DFT results

Q: What does hybrid DFT (HSE06) give for the Ge_{La}–Ge_{La} complex in hexagonal La2O3 (charge +1, spin 1/2, about C1 symmetry, nucleus: La with 7 O at 2.34 to 2.76 Å, 3.44 Å from the atom with the most spin, mean of 2 alike) (remark: this charge is never the stable one; the isotropic part lacks core polarization)?
A: The lanthanum-139 principal hyperfine constant closest to zero is 14.0 MHz, the intermediate-magnitude principal value of the ¹³⁹La hyperfine tensor is 15.6 MHz and the largest-magnitude principal value of the HFC tensor A(¹³⁹La) is 20.6 MHz.